Within transition-state theory on r2SCAN+rVV10, bis(ethylcyclopentadienyl)ruthenium adsorbed on a full inhibitor layer of benzoic acid (bound by PhCOOH + OH* → C7H5O2* + H2O; 3.4 per nm²) on a-SiO$_2$ slab with 4.1 surface OH per nm² (1.45 nm² cell, gas at 10 Pa) (remark: not checked against measurements; one patch of a glass that a learned potential made; the slab has a lower form; with estimated vibrations) is found to have a log10 of the fractional coverage of physisorbed or chemisorbed intact molecules in equilibrium with the gas at 250 °C, not counting reactions of -7.3.

Tris(acetylacetonato)rhodium adsorbed on amorphous Si3N4 with 4.3 NH2 and 4.3 NH per nm² (2.33 nm² cell, gas at 10 Pa) was studied in transition-state theory on r2SCAN+rVV10 (remark: not checked against measurements; one patch of a glass that a learned potential made; the slab has a lower form), where its log10 of the fractional coverage of physisorbed or chemisorbed intact molecules in equilibrium with the gas at 250 °C, not counting reactions equals -5.7.

Within transition-state theory on r2SCAN+rVV10, tricarbonyl(trimethylenemethane)ruthenium adsorbed on a full inhibitor layer of butanoic acid (bound by nPrCOOH → C4H7O2* + ½ H2; 6.3 per nm²) on bare Ru(0001) (1.57 nm² cell, gas at 10 Pa) (remark: not checked against measurements; with estimated vibrations) is found to have a log10 of the fractional coverage of physisorbed or chemisorbed intact molecules in equilibrium with the gas at 250 °C, not counting reactions of -11.1.

Within transition-state theory on r2SCAN+rVV10, bis(diethylamino)silane adsorbed on a full inhibitor layer of butanethiol (bound by BuSH → C4H9S* + ½ H2; 6.1 per nm²) on bare W(110) (1.48 nm² cell, gas at 10 Pa) (remark: not checked against measurements; with estimated vibrations) is found to have a log10 of the fractional coverage of physisorbed or chemisorbed intact molecules in equilibrium with the gas at 250 °C, not counting reactions of -11.2.

Within transition-state theory on ωB97M-V//r2SCAN+rVV10, tetrakis(tert-butoxo)hafnium adsorbed on chlorinated m-HfO$_2$(-111) (2.3 terminal Cl/nm², 6.9 bridging Cl/nm²) (1.31 nm² cell, gas at 10 Pa) (remark: not checked against measurements; includes the strain of a crowded layer) is found to have a log10 of the fractional coverage of physisorbed or chemisorbed intact molecules in equilibrium with the gas at 250 °C, not counting reactions of -5.1.

Mo(CO)6 adsorbed on a full inhibitor layer of trimethoxy(propyl)silane (bound by Si(nPr)(OMe)3 → SiC5H13O2* + CH3O*; 1.7 per nm²) on bare TiN(100) (1.78 nm² cell, gas at 10 Pa) was studied in transition-state theory on rev-vdW-DF2//r2SCAN+rVV10 (remark: not checked against measurements; with estimated vibrations), where its log10 of the fractional coverage of physisorbed or chemisorbed intact molecules in equilibrium with the gas at 250 °C, not counting reactions equals -10.8.

Within transition-state theory on rev-vdW-DF2//r2SCAN+rVV10, tricarbonyl(trimethylenemethane)ruthenium adsorbed on a full inhibitor layer of butanethiol (bound by BuSH → C4H9S* + ½ H2; 5.9 per nm²), less one molecule per cell, on bare Cu(100) slab (1.01 nm² cell, gas at 10 Pa) (remark: not checked against measurements; the reference layer relaxed to a lower form; with estimated vibrations) is found to have a log10 of the fractional coverage of physisorbed or chemisorbed intact molecules in equilibrium with the gas at 250 °C, not counting reactions of -11.4.

Mo(CO)6 adsorbed on a full inhibitor layer of trimethoxy(phenyl)silane (bound by SiPh(OMe)3 + H* → SiC8H11O2* + CH4O; 1.8 per nm²) on a-Al$_2$O$_3$ slab with 7.2 surface OH per nm² (1.11 nm² cell, gas at 10 Pa) was studied in transition-state theory on rev-vdW-DF2//r2SCAN+rVV10 (remark: not checked against measurements; one patch of a glass that a learned potential made; the slab has a lower form; with estimated vibrations), where its log10 of the fractional coverage of physisorbed or chemisorbed intact molecules in equilibrium with the gas at 250 °C, not counting reactions equals -9.1.

MoOCl4 adsorbed on Si$_{0.5}$Ge$_{0.5}$(100)-2×1 surface with one hydrogen atom bonded to each end of every dimer (1.22 nm² cell, gas at 10 Pa) was studied in transition-state theory on HSE06-D3(BJ)//r2SCAN+rVV10 (remark: not checked against measurements; an electron probably moves on adsorption; its electronic state is in doubt; one random arrangement of the alloy), where its log10 of the fractional coverage of physisorbed or chemisorbed intact molecules in equilibrium with the gas at 250 °C, not counting reactions equals -3.7.

MoO2Cl2 adsorbed on a full inhibitor layer of butylphosphonic acid (bound by BuPO3H2 → PC4H10O3* + H*; 2.8 per nm²) on wurtzite-structure (B4) CoO(0001) with 5.7 bridging OH per nm², standing in for the native oxide of cobalt (1.40 nm² cell, gas at 10 Pa) was studied in transition-state theory on rev-vdW-DF2//r2SCAN+rVV10 (remark: not checked against measurements; this method nearly closes the oxide's gap; with estimated vibrations), where its log10 of the fractional coverage of physisorbed or chemisorbed intact molecules in equilibrium with the gas at 400 °C, not counting reactions equals -8.0.

H2 adsorbed on amorphous WO3 with 4.1 OH per nm² (a model of tungsten's native oxide), carrying the product of O-H* + Ru(dmpd)2 → O-Ru(dmpd)* + Hdmpd (1.46 nm² cell, gas at 10 Pa) was studied in transition-state theory on HSE06-D3(BJ)//r2SCAN+rVV10 (remark: not checked against measurements; one patch of a glass that a learned potential made; the precursor's own reaction is doubtful), where its log10 of the fractional coverage of physisorbed or chemisorbed intact molecules in equilibrium with the gas at 250 °C, not counting reactions equals -5.7.

H2 adsorbed on hydroxylated monoclinic ZrO2(-111), with 4.5 bridging OH per nm², carrying the product of Ru(dmbd)(CO)3 → Ru(dmbd)(CO)2* + CO (1.33 nm² cell, gas at 10 Pa) was studied in transition-state theory on rev-vdW-DF2//r2SCAN+rVV10 (remark: not checked against measurements), where its log10 of the fractional coverage of physisorbed or chemisorbed intact molecules in equilibrium with the gas at 250 °C, not counting reactions equals -8.2.